Computed values

formula  symmetry  case  method  result
LiZn(CO3)(OH)  Pmn21  H vacancy  r²SCAN with HSE06 band edges  E(0/+) - E_VBM 0.37 eV; E(-/0) - E_VBM 2.08 eV
Zr3Mn2Ga  P4/mmm  -  r²SCAN with spin–orbit coupling  MAE per unit volume -0.021 MJ/m³; magnetocrystalline energy -0.0075 meV per magnetic atom